the transition state of the gas-phase reaction Si(CH3)3(OCH3) + cyclo[NHSiH2NHSiH2] → Si(CH3)3(cyclo[NSiH2NHSiH2]) + CH3OH, singlet path; second reactant: a molecular model of a silazane ring of two Si; surface modeled: silicon nitride by ωB97X-D3(BJ) -> absolute value of the imaginary frequency 611 cm^-1, overall charge on the first reactant's atoms by Hirshfeld (stockholder) partitioning -0.17 e
4H-SiC, Ta_i, in its lowest form at each charge by r²SCAN (remark: not checked against measurements) -> relaxation volume for q = +1, E_F at the VBM 18.9 Å3, relaxation volume of the defect with charge +1, electron chemical potential at the CBM 19.3 Å3, slope of defect formation energy vs. (001) biaxial tensile strain, charge state +1, Fermi level at VBM -479 meV/%, minimum ∂E_form/∂ε over orientations, uniaxial tension along [100] with lateral relaxation, charge state +1, Fermi level at E_v -198 meV/%, max ∂E_form/∂ε for [100] uniaxial stress, tension positive, maximum taken over orientations, charge state q = +1, ε_F = VBM -180 meV/%
chlorine-covered silicon (001)-2×1 surface containing rebonded SB steps, reaction H2(g) + Cl* → H* + HCl(g) (exchange with a surface group; the two bonds swap partners) at a surface Si atom that is rebonded to a step, 4.73 nm² cell by rev-vdW-DF2//r2SCAN+rVV10 (remark: not checked against measurements; includes a rearrangement after desorption) -> desorption energy of the gas-phase product -0.09 eV
single gas-phase pair of neutral N and Cu atoms, lowest electronic state found, relative to the separate atoms by scalar-relativistic PBE0 (remark: not checked against measurements) -> interaction energy at a separation of 0.4 Å 814.6 eV, interaction energy at a separation of 0.45 Å 569.6 eV, interaction energy at a separation of 0.5 Å 401.1 eV, interaction energy at a separation of 0.6 Å 208.6 eV, interaction energy at a separation of 0.7 Å 116.0 eV, interaction energy at a separation of 0.8 Å 67.61 eV
GeSi3 in #115, Co_Si, an ordered alloy, on the 1c site with 4 Si neighbours at a mean 2.36 Å by DD-RSH-CAM (remark: a charge may not be stable; this method missed its lab check) -> highest thermodynamically stable charge state 1 e, minimum stable charge q_min -2 e
glassy InGaZnO4, O atom (bonded to 2 Ga and 1 Zn; 3.66 Å from the defect) at interstitial H (charge -1; as a hydroxyl; nearest metals Zn at 2.3 Å, In at 2.4 Å, Zn at 2.4 Å, Zn at 2.5 Å and Zn at 2.8 Å) by HSE06 on r2SCAN geometries (remark: such values missed their lab check; a learned potential made the glass; it may ionize in a larger cell; metals trap two of the electrons, and in HSE06 such forms are almost never as stable as charge +1; includes a lasting rearrangement of the glass) -> ¹⁷O NMR quadrupolar coupling parameter C_Q 4.87 MHz
C penetration into Ru(0001), 1.7 C atoms/nm², from its most stable site up to 2.15 Å deep to that 2.15 to 4.3 Å deep by r2SCAN+rVV10 + harmonic transition-state theory on rescaled rev-vdW-DF2 geometries and vibrations -> log10 k (k in s⁻¹) at 200 °C -14.7, log10 k (k in s⁻¹) at 300 °C -9.9, log10 k (k in s⁻¹) at 400 °C -6.5
the gas-phase ion-pair formation e⁻ + MoCp(NH2) → MoCp⁺ + NH2⁻ + e⁻ by B2GP-PLYP-D3(BJ)//ωB97X-D3(BJ) (remark: not checked against measurements) -> thermochemical onset at 0 K 9.41 eV
CHNH2* → CNH2* + H* step on the Si-terminated RhSi(011) slab (MnP prototype, axes b < a < c) by RPBE//rev-vdW-DF2 -> reaction barrier measured from the adsorbed reactant 1.55 eV
amorphous SiO2 with a surface OH density of 4.1 nm⁻², band of the Si-O stretch of OH bonded to Si (mixed with the motion of the slab's own bonds; the lower in wavenumber of 2 such; one mode per cell) at the reacting site before the step O-H* + SiCl4 → O-SiCl3* + HCl, 1.5 nm² cell by r2SCAN+rVV10 (remark: such values missed their lab check in r2SCAN+rVV10; one small patch, and a learned potential made the glass; less sure, as it couples to atoms that were held) -> harmonic frequency ω 924 cm^-1, harmonic wavenumber after deuteration (H → D) 907 cm^-1
overlayer of CHC on Si-terminated CoSi2(111), 1.12 nm² cell by optB88-vdW//rev-vdW-DF2 (remark: not checked against measurements; the surface itself rearranges; at best metastable in rev-vdW-DF2; may be far too high, as forms that rebuild the surface were set aside) -> average formation energy per adsorbed species at 13.5 per square nanometre, relative to CH4 and H2 in the gas phase 3.82 eV
MoP in #187, Ru diffusing interstitially by optB86b-vdW on r2SCAN geometries (remark: not checked against measurements) -> E_m in the (001) plane 1.51 eV, 3D migration barrier 1.68 eV, formation energy of the highest transition state for Ru migration, referenced to bulk Ru 6.98 eV
gaseous Ru(CO)3(PF3)⁻, doublet, anion of: tricarbonyl(trifluorophosphine)ruthenium by ωB97X-D3(BJ) -> widest C–Ru–P angle 116 degrees
dissociation of adsorbed SiHCH3 into adsorbed SiCH3 and H on W(110) by RPBE//rev-vdW-DF2 -> reaction barrier measured from the adsorbed reactant 0.03 eV
cubic BAs in F-43m, Ru on B's site, charge +1, no free-carrier scattering, 1e20 defects/cm³ by PBEsol (partly with r2SCAN force constants) + T-matrix and Boltzmann transport (remark: the same calculation in r2SCAN missed its lab check on dopants that give free carriers; from a small supercell, whose images affect the defect strongly) -> relative reduction in κ_ph (300 K) 88 %, additional thermal resistivity at 300 K 5.8 m K/kW
CaPd3O4 in #223, r2SCAN structure by r2SCAN with spin–orbit coupling + Boltzmann transport with a constant mean free path (remark: the same calculation in r2SCAN missed its lab check; it has a gap, or nearly one, in some functional, so may be no metal) -> 295 K Hall concentration (unsigned, from the mean Hall coefficient) 1.25 ×10²² cm⁻³, carrier Hall mobility normalised to a mean free path of 1 nm at 295 K 0.370 cm²/Vs